First-principles data

Q: What does HSE06@PBE give for rock-salt SrO (space group Fm-3m) (at 12 GPa)?
A: The theoretical smallest direct gap is 4.950 eV.
In experiments on SrO (NaCl type, Fm-3m) at ambient pressure, the smallest direct gap is 5.79 eV (single crystal, 2 K, direct gap at X point).

Task: estimate the HSE06 result for rock salt AgBr (space group Fm-3m, #225) (at 2 GPa).
Answer: theoretical smallest direct gap 3.929 eV
In the lab, AgBr (phase not stated) at ambient pressure shows a smallest direct gap of 4.44 eV (4.2 K, exciton peak plus binding energy, optical absorption).

Q: What does GW (G0W0 from PBE) give for MgS (space group Fm-3m) (on the lattice of MgSe)?
A: The theoretical smallest direct gap is 4.045 eV.

Q: What does PBE0@PBE give for moissanite-6H (SiC) (under uniaxial strain of -1.5% in the [0001] direction)?
A: The theoretical smallest direct gap is 4.809 eV.
When unstrained SiC (3C, F-43m) is measured, the smallest direct gap is 6.0 eV (298 K).

Task: estimate the HSE06@PBE result for CdPbSe2 (space group P-4m2, #115).
Answer: theoretical smallest direct gap 1.628 eV

Q: What does HSE06@PBE give for ordered ZnS0.5Se0.5 (space group P3m1, #156) ((0001) biaxial strain, ε_∥ = -1.5%, ε_⊥ = 0)?
A: The theoretical smallest direct gap is 2.723 eV.

Q: What does PBEsol give for SrMg2Sb2 (space group P-3m1, #164)?
A: The theoretical smallest direct gap is 1.515 eV.

Task: estimate the PBE result for ordered Mg0.5Zn0.5Se (space group R-3m, #166).
Answer: theoretical smallest direct gap 0.621 eV

Task: estimate the PBE result for MgCdBeS3 (space group P3m1).
Answer: theoretical smallest direct gap 2.138 eV

Task: estimate the PBE0@PBE result for ZnO (space group F-43m, #216) (at 6 GPa).
Answer: theoretical smallest direct gap 3.272 eV
In the lab, ZnO (zinc blende, F-43m) at ambient pressure shows a band gap of 3.27 eV.

Q: What does PBE0 give for zinc blende CdS ((111) biaxial strain, ε_∥ = +2%, ε_⊥ = 0)?
A: The theoretical smallest direct gap is 2.701 eV.
In experiments on unstrained CdS (cubic, F-43m), the band gap is 2.5 eV (298 K).

Q: What does PBE0@PBE give for CaCd2Sb2 (space group P-3m1) (remark: doubtful: the step to a band edge, which was taken from another method's bands, may not hold here)?
A: The theoretical smallest direct gap is 1.200 eV.